{"formula": "CO₂", "sg": "P4₂/mnm", "case": "initialized in the P42/mnm phase", "xc": "r2SCAN", "remark": "doubtful: it includes the strain energy of another functional's geometry", "enthalpy of formation [eV atom⁻¹]": -1.35}
{"formula": "Nb₂As₂P", "sg": "Cm", "xc": "PBEsol", "enthalpy of formation [eV atom⁻¹]": -0.58}
{"formula": "CaO6Cl2", "sg": "C2/c", "observed": "CaO6Cl2 (phase not stated): formation enthalpy -757 kJ/mol (single crystal, 298 K)", "xc": "r2SCAN", "remark": "doubtful", "enthalpy of formation [eV atom⁻¹]": -0.80}
{"formula": "TiNbSe2Te2", "sg": "P3m1", "xc": "LDA", "remark": "doubtful: it includes the strain energy of another functional's geometry", "enthalpy of formation [eV atom⁻¹]": -0.77}
{"formula": "WMo₂O₈", "sg": "P-3m1", "xc": "LDA", "remark": "doubtful: it includes the strain energy of another functional's geometry", "enthalpy of formation [eV atom⁻¹]": -2.25}
{"formula": "Pb₅Se₄Te", "sg": "I4/mmm", "xc": "LDA", "remark": "doubtful: it includes the strain energy of another functional's geometry", "enthalpy of formation [eV atom⁻¹]": -0.52}
{"formula": "SrBi₂HfO₆", "sg": "R3", "xc": "PBEsol", "enthalpy of formation [eV atom⁻¹]": -2.32}
{"formula": "Al₂NP", "sg": "Pmn2₁", "xc": "HSE06", "enthalpy of formation [eV atom⁻¹]": -0.85}
{"formula": "C2H8AtN", "sg": "C2/m", "xc": "PET-MAD-S 1.6+D3(BJ) (machine-learned potential)", "remark": "doubtful: it relaxed to a cell whose proportions differ from the given one's by over 8%", "enthalpy of formation [eV atom⁻¹]": -0.28}
{"formula": "Ni₃Sn", "sg": "I4/mmm", "observed": "Ni3Sn (LT, P63/mmc): formation enthalpy -93.8 kJ/mol, or -0.243 eV/atom (298 K)", "xc": "r2SCAN", "enthalpy of formation [eV atom⁻¹]": -0.11}
{"formula": "WMoCo₃Al₃", "sg": "Pmm2", "xc": "HSE06", "enthalpy of formation [eV atom⁻¹]": -0.19}
{"formula": "BaScTe₂F", "sg": "P4/mmm", "xc": "PBEsol", "enthalpy of formation [eV atom⁻¹]": -2.14}